First-principles data

Crystal; Space group; Theory; Remark; Bulk modulus K [GPa]
La₂PtZnSi₂; P6̄m2; PBEsol; -; 92
Nb₃Mo₅; Cmmm; PET-MAD-S 1.6 (machine-learned potential); -; 155
Cd₃HgSSe₃; Amm2; SG4; -; 53
Mn₂GeS₄; I4̄2m; SevenNet-l3i5 (machine-learned potential); doubtful: it relaxed to a cell whose proportions differ from the given one's by over 8%; 41
Sr₁₀MgCd; I4/mmm; PBEsol; -; 15
Ba₂AuCu; R3m; HSEsol; -; 19
Hg7S2Se2Te3; R3m; PBEsol; -; 48
Cs₂ZnCl₂Br₂; I4/mmm; PBEsol; -; 17
Ag₂ScGaSe₄; I4̄; PBEsol; -; 58
Na₂LaBiTe₂S₂; P2/m; PET-OMat-S (machine-learned potential); -; 30
CaLaSe₂; P4/mmm; PET-OMAD-S (machine-learned potential); -; 59
NaLiAu2Pb2Te4; P2; PET-MAD-S 1.6 (machine-learned potential); -; 26
Ni₅Pd; R32; PBEsol; -; 220
BaPdAlSi₂; I4mm; PBEsol; -; 82
W2IrNiCu2Al2; P-4m2; PET-OMat-S (machine-learned potential); doubtful: it relaxed to a cell whose proportions differ from the given one's by over 8%; 197
BaSr7Sn16; Pm; PET-OMat-S (machine-learned potential); -; 23